DFT results

low-density non-crystalline InGaZnO<sub>4</sub> (mass density 5.24 g/cm³), O atom (bonded to 3 In and 1 Zn at 2.05 to 2.33 Å), pristine structure from quench run 6; HSE06 on r²SCAN geometries (remark: such values missed their lab check; a learned potential made the glass; the sign means little, as η is near 1); quadrupole coupling C_Q of ¹⁷O: 2.67 MHz